Computed values

According to optB88-vdW//r²SCAN+rVV10, the reaction O-H* + Ir(acac)3 → O-Ir(acac)2* + Hacac (Ir(acac)3 = tris(acetylacetonato)iridium) at a full inhibitor layer of (dimethylamino)trimethylsilane (bound by SiMe3(NMe2) + H* → SiC3H9* + C2H7N; 2.8 per nm²), less one molecule per cell, on amorphous SiO2 surface bearing 4.1 OH groups per nm² (1.45 nm² cell) (remark: not checked against measurements; from a constrained structure, not a true saddle; one patch of a glass that a learned potential made; the slab has a lower form; the top may be a constrained point on the way into the layer) has an E_TS relative to the separated reactants of 0.80 eV.
At the HSE06-D3(BJ)//r²SCAN+rVV10 level, the reaction [C5H7O2]* + RuCpEt(CO)2 → [C5H7O2]Ru(C5H5)Et(CO)* + CO (RuCpEt(CO)2 = dicarbonyl(cyclopentadienyl)(ethyl)ruthenium) at a full inhibitor layer of acetylacetone (enol) (bound by Hacac + NH2* → C5H7O2* + NH3; 3.4 per nm²), less one molecule per cell, on amorphous Si3N4 with 4.3 NH2 and 4.3 NH per 100 Å² of surface (1.16 nm² cell) (remark: not checked against measurements; an unconfirmed saddle; its edge-sharing tetrahedra may be unusually reactive; one patch of a glass that a learned potential made; the slab has a lower form) shows an E_TS relative to the separated reactants of 1.61 eV and a transition-state energy relative to the adsorbed state of 2.40 eV.
According to rev-vdW-DF2//r²SCAN+rVV10, the reaction HfCp(NMe2)3 → Hf(C5H5)(NMe2)2* + NMe2* (HfCp(NMe2)3 = (cyclopentadienyl)tris(dimethylamido)hafnium) at a full inhibitor layer of 3-hexyne (bound by hexyne → C6H9* + ½ H2; 3.4 per nm²) on bare W(110) (1.48 nm² cell) (remark: not checked against measurements; from a constrained structure, not a true saddle; the inhibitors move aside, over an unknown barrier) has an E_TS relative to the separated reactants of 4.19 eV, a transition-state energy relative to the adsorbed state of 4.90 eV and an inhibitor-induced shift in transition-state energy (inhibited minus uninhibited surface, each at its best site) of 6.57 eV.
At the ωB97M-V//r²SCAN+rVV10 level, the reaction [C4H9O3P]H* + MoO2Cl2 → [C4H9O3P]MoOCl2(OH)* at a full inhibitor layer of butylphosphonic acid (bound by BuPO3H2 + OH* → PC4H10O3* + H2O; 5.4 per nm²) on amorphous Al2O3 surface bearing 7.2 OH groups per nm² (1.11 nm² cell) (remark: not checked against measurements; an unconfirmed saddle; one patch of a glass that a learned potential made; the reference layer relaxed to a lower form; the slab has a lower form) shows an E_TS relative to the separated reactants of 0.92 eV and a transition-state energy relative to the adsorbed state of 1.44 eV.
At the r²SCAN+rVV10 level, the reaction Hf(OtBu)4 → C16H35HfO4* + H* (by C-H scission; Hf(OtBu)4 = tetrakis(tert-butoxo)hafnium) at a full inhibitor layer of aniline (bound by aniline → C6H6N* + ½ H2; 1.9 per nm²) on bare Ru(0001) (1.57 nm² cell) (remark: not checked against measurements) shows an E_TS relative to the separated reactants of -0.27 eV, a transition-state energy relative to the adsorbed state of 1.05 eV, an inhibitor-induced shift in transition-state energy (inhibited minus uninhibited surface, each at its best site) of 2.05 eV and a reaction energy from the separated reactants to the adsorbed products of -0.85 eV.
At the optB88-vdW//r²SCAN+rVV10 level, the reaction [C2H5O]* + Mo(PhEt)2 → [C2H5O]Mo(PhEt)* + PhEt (Mo(PhEt)2 = bis(ethylbenzene)molybdenum) at a full inhibitor layer of ethanol (bound by EtOH → C2H5O* + ½ H2; 6.7 per nm²), less one molecule per cell, on bare TiN(100) (1.78 nm² cell) (remark: not checked against measurements; an unconfirmed saddle) shows an E_TS relative to the separated reactants of 1.46 eV and a transition-state energy relative to the adsorbed state of 2.54 eV.